compound, case, theory, remark, distance from Zn to its nearest bonded O neighbour [angstrom], longest Zn-O bond distance [angstrom], length of the Zn-N bond to the adsorbed species [angstrom]
hydroxylated wz-ZnO(0001) (5.6 μ-OH nm⁻²), "surface Zn atom (bonded to 3 O, and to N of the adsorbate; 1.3 Å below the adsorbate-free surface's top heavy atom; one of 3 alike) beside the adsorbed product of the step OH* + N2H4 → NHNH2* + H2O, at a coverage of 0.92/nm²", r²SCAN+rVV10, the slab has an unscreened polarization field; the product may have lower forms, 1.93, 1.97, 2.06